Task: estimate the r2SCAN+rVV10 result for the reaction Si3H8(g) + H* → SiH3* + Si2H6(g) (exchange with a surface group; the molecule's Si atom gives one of its own H atoms to the leaving group, and takes the surface's) at a surface Si atom on Si(001)-(2×1)-H surface, one C atom located just below the surface reaction site (cell cross-section 2.36 nm² parallel to the surface) (remark: the saddle covers only part of the step).
Answer: lower bound on the transition state's imaginary frequency 419 cm-1

Q: What does r2SCAN+rVV10 give for the etch step (*O)Si(CH3)3 + HF(g) + NH3(g) → *OH + NH3(g) + SiF(CH3)3(g) (HF breaking the last Si-O back bond, with NH3 as the proton's relay) on TMS-capped α-cristobalite SiO$_{2}$(101) (2.4 OTMS/nm², 2.4 OH/nm²) (simulation cell with a 1.63 nm² cross-section parallel to the surface)?
A: The lower bound on the transition state's imaginary frequency is 229 cm-1.

Q: What does r2SCAN+rVV10 give for the etch step PF3(g) → F (on 1 Ti) + PF2 (on 1 O and 1 Ti) (PF3 breaking its P-F bond) on adsorbate-free anatase TiO$_{2}$(101) (computational cell spanning 1.16 nm² in the surface plane) (remark: so low a frequency is only rough)?
A: The lower bound on the transition state's imaginary frequency is 179 cm-1.

Task: estimate the r2SCAN+rVV10 result for the reaction Si3H8(g) + H* → SiH3* + Si2H6(g) (exchange with a surface group; the molecule's Si atom gives one of its own H atoms to the leaving group, and takes the surface's) at a surface Si atom on Si(001)-(2×1)-H surface, one Ge atom located just below the surface reaction site (cell cross-section 2.36 nm² parallel to the surface).
Answer: lower bound on the transition state's imaginary frequency 43 cm-1

Q: What does r2SCAN+rVV10 give for the etch step *Al + *OH + HF(g) + H2O(g) → *Al-F + H2O(g) + H2O(g) (HF turning OH into H2O, with H2O as the proton's relay) on amorphous Al2O3 with 7.2 OH per nm² (1.11 nm² cell) (remark: one patch of a glass that a learned potential made; the surface is metastable, as it has a lower form)?
A: The lower bound on the transition state's imaginary frequency is 72 cm-1.

Q: What does r2SCAN+rVV10 give for the reaction N-H* + MoO2Br2 → N-MoOBr2(OH)* on a-Si$_{3}$N$_{4}$ surface bearing 4.3 NH$_{2}$ groups and 4.3 NH groups per nm² (cell footprint 1.16 nm²) (remark: one patch of a glass that a learned potential made; the slab has a lower form)?
A: The lower bound on the transition state's imaginary frequency is 1100 cm-1.

Q: What does r2SCAN+rVV10 give for the reaction Ga(CH3)3(g) → Ga(CH3)2* + CH3* (dissociative adsorption; Ga(CH3)2 goes to the P atom and CH3 to the In atom) at two bonded surface atoms (bare In and bare P) on adsorbate-free InP(110) (calculated in a cell of 1.47 square nanometers) (remark: so low a frequency is only rough)?
A: The lower bound on the transition state's imaginary frequency is 23 cm-1.

Task: estimate the r2SCAN+rVV10 result for the reaction O-H* + HfCpCl3 → O-Hf(C5H5)Cl2* + HCl (HfCpCl3 = trichloro(cyclopentadienyl)hafnium) on hydroxylated m-ZrO$_{2}$($\bar{1}$11) with 4.5 bridging OH/nm² (cell footprint 1.33 nm²) (remark: an unconfirmed saddle).
Answer: lower bound on the transition state's imaginary frequency 64 cm-1